Simulation summary

DFT-r2SCAN predicts that HfGeTiO6 (Imm2) has an E_f of -2.64 eV/atom.

r²SCAN+D3(BJ) gives MgCdZnS3 (P3m1) (-1.2% biaxial strain in the (0001) plane) an effective mass of electrons of 0.21 m₀.